DFT results

BaAgSb (10-12) deposited on GaSe (0001) (P63/mmc), lattice match 2 by r2SCAN+rVV10 with HSE06 band edges → hole barrier from BaAgSb into GaSe 1.93 eV, electron barrier from GaSe into BaAgSb 0.486 eV
R-3m RbTmO2(0001) on I41/amd ScVO4(100) by r2SCAN+rVV10 with HSE06 band edges (remark: 4f levels left out) → hole barrier from RbTmO2 into ScVO4 3.01 eV, electron barrier from ScVO4 into RbTmO2 3.99 eV
YSF (0001) deposited on GaAs (111)A, lattice match 3 by r2SCAN+rVV10 with HSE06 band edges → hole barrier from YSF into GaAs -2.59 eV, electron barrier from GaAs into YSF -0.358 eV
Dy2O3 (110) deposited on SnS (100) by r2SCAN+rVV10 with HSE06 band edges (remark: 4f levels left out) → hole barrier from Dy2O3 into SnS -2.82 eV, electron barrier from SnS into Dy2O3 1.44 eV
BaO (100) deposited on CdTe (110) by r2SCAN+rVV10 with HSE06 band edges → hole barrier from BaO into CdTe -0.657 eV, electron barrier from CdTe into BaO 1.28 eV
Zr3GeO8 (001) deposited on InNbO4 (010) by r2SCAN+rVV10 with HSE06 band edges → hole barrier from Zr3GeO8 into InNbO4 0.0590 eV, electron barrier from InNbO4 into Zr3GeO8 0.905 eV
Sr2Ge (010) deposited on SnSe (100) (Pnma) by r2SCAN+rVV10 with HSE06 band edges → hole barrier from Sr2Ge into SnSe 0.522 eV, electron barrier from SnSe into Sr2Ge 0.323 eV
Sb2S3 (101) deposited on K3AuO (110) by r2SCAN+rVV10 with HSE06 band edges → hole barrier from Sb2S3 into K3AuO -1.01 eV, electron barrier from K3AuO into Sb2S3 -0.631 eV
InGa3N4 (010) [wurtzite (11-20)] deposited on ZnGeAs2 (100) by r2SCAN+rVV10 with HSE06 band edges → hole barrier from InGa3N4 into ZnGeAs2 -1.18 eV, electron barrier from ZnGeAs2 into InGa3N4 -0.0141 eV
Pnma CaZrO3(001) on Pbam PbZrO3(100) by r2SCAN+rVV10 with HSE06 band edges → hole barrier from CaZrO3 into PbZrO3 -2.44 eV, electron barrier from PbZrO3 into CaZrO3 -0.337 eV
TlSe (100) deposited on Ge (111) by r2SCAN+rVV10 with HSE06 band edges → hole barrier from TlSe into Ge -0.437 eV, electron barrier from Ge into TlSe -0.585 eV
SrSb2O6 (10-12) deposited on cubic ZrO2 (110) by r2SCAN+rVV10 with HSE06 band edges → hole barrier from SrSb2O6 into ZrO2 -0.893 eV, electron barrier from ZrO2 into SrSb2O6 -1.03 eV
SrF2 (110) deposited on CuGaSe2 (110) by r2SCAN+rVV10 with HSE06 band edges → hole barrier from SrF2 into CuGaSe2 -5.09 eV, electron barrier from CuGaSe2 into SrF2 2.62 eV
MgO (100) deposited on MgRh2O4 (110), lattice match 2 by r2SCAN+rVV10 with HSE06 band edges → hole barrier from MgO into MgRh2O4 -0.780 eV, electron barrier from MgRh2O4 into MgO 2.80 eV
ScNbO4 (110) deposited on MgSiN2 (010), lattice match 2 by r2SCAN+rVV10 with HSE06 band edges → hole barrier from ScNbO4 into MgSiN2 -2.17 eV, electron barrier from MgSiN2 into ScNbO4 -2.62 eV
ZnF2 (101) deposited on Mg2PN3 (100) by r2SCAN+rVV10 with HSE06 band edges → hole barrier from ZnF2 into Mg2PN3 -2.75 eV, electron barrier from Mg2PN3 into ZnF2 -1.75 eV